Computed values

CdHgS2 in P3m1, +2.4% biaxial strain in the (0001) plane by Stillinger-Weber (force field) => volume 26 Å³/atom
Sr2Au in Pnnm, +2.4% biaxial strain in the (010) plane by HSE06 hybrid DFT => volume 44 Å³/atom
Cd3ZnSTe3 in R3m, +3% biaxial strain in the (11-20) plane by HSE06 hybrid DFT => volume 32 Å³/atom
La2In3Sn in Cm, monoclinic by r2SCAN+SOC => volume 29 Å³/atom